DFT results

When non-polar orthorhombic (Pbcn) Hf0.5Zr0.5O2 with C on 3.12% of the anion sites and compensating vacancies on 3.12% of the O sites (zero stress, one Hf16Zr16C2O60 special quasirandom structure (SQS)) is calculated with r2SCAN+rVV10, the effective coordination number of C is 3.7 and the mean interatomic distance from C to its bonded neighbors is 2.219 angstrom.